Simulation summary

| crystal | symmetry | system | method | remark | ionisation energy [eV] |
|---|---|---|---|---|---|
| (110) La$_{4}$N$_{2}$Se$_{3}$ surface | C2/c, no. 15 | terminated by Se over La, from the bulk band edges | r2SCAN+rVV10 | - | 5.1 |
| (011) HgCs$_{3}$Br$_{5}$ surface | Pnma, no. 62 | terminated by Br over Br and Cs, from the bulk band edges | hybrid DFT (HSE06) | - | 7.0 |
| calciotantite (Ta$_{4}$CaO$_{11}$) | - | (10$\bar{1}$0) surface plane, terminated by 2 O over 2 O and 2 Ta, from the bulk band edges | DFT (r2SCAN) | - | 7.2 |
| (110) InBiO$_{3}$ surface | C2/c, no. 15 | terminated by a half layer of In over O, from the bulk band edges | DFT (r2SCAN) | - | 6.0 |
| (110) α-AlBaF$_{5}$ surface | - | terminated by a half layer of F over F, from the bulk band edges | DFT (r2SCAN) | - | 9.3 |
| (111) Ti$_{2}$Y$_{2}$O$_{7}$ surface | C2/m, no. 12 | terminated by O over O and Y, from the bulk band edges | DFT (r2SCAN) | - | 6.6 |
| (33$\bar{1}$) Be$_{2}$ZnSe$_{3}$ surface | Cc, no. 9 | terminated by ZnBe$_{2}$Se$_{2}$ over Se, from the bulk band edges | hybrid DFT (HSE06) | - | 6.4 |
| (101) PdAg$_{2}$F$_{6}$ surface | P4$_{2}$/mnm, no. 136 | terminated by AgF over F, from the bulk band edges | DFT (r2SCAN) | - | 6.8 |
| (100) ordered Hg$_{0.4}$Cd$_{0.4}$Zn$_{0.2}$Te surface | I$\bar{4}$m2, no. 119 | terminated by Hg$_{2}$Cd$_{2}$ZnTe$_{5}$ over Hg$_{2}$Cd$_{2}$ZnTe$_{5}$, from the bulk band edges | r2SCAN+rVV10 | - | 5.2 |
| (01$\bar{1}$1) La$_{2}$TeS$_{2}$ surface | P$\bar{3}$m1, no. 164 | terminated by S over La, from the bulk band edges | r2SCAN+rVV10 | - | 5.5 |
| Ca6GaN5 | P63/mcm | (0001) surface, ending in half a plane of Ca over GaN3, from the bulk band edges | hybrid DFT (HSE06) | The ionisation energy lies outside the usual range, so it may be wrong | 2.0 |
| (11$\bar{2}$0) ZrY$_{2}$CaO$_{6}$ surface | R3, no. 146 | terminated by O over 2 O, from the bulk band edges | hybrid DFT (HSE06) | - | 7.2 |
| Ti2Fe2RhIrAl2 | P-4m2 | (100) surface, ending in TiFeRhAl over TiFeIrAl, from the bulk band edges | hybrid DFT (HSE06) | - | 4.6 |
| (010) AgAsS surface | Pnma, no. 62 | terminated by AgAsS over AgAsS, from the bulk band edges | hybrid DFT (HSE06) | - | 5.3 |
| (10$\bar{1}$0) NbBaO$_{3}$ surface | P6$_{3}$/mmc, no. 194 | terminated by a half layer of Ba$_{2}$O$_{2}$ over 2 O, from the bulk band edges | hybrid DFT (HSE06) | The ionisation energy lies outside the usual range, so it may be wrong | 1.9 |
| (011) MoBa$_{2}$O$_{5}$ surface | P1, no. 1 | terminated by O (out of BaO) over O, MoO, Ba (out of BaO) and O, from the bulk band edges | DFT (r2SCAN) | - | 5.2 |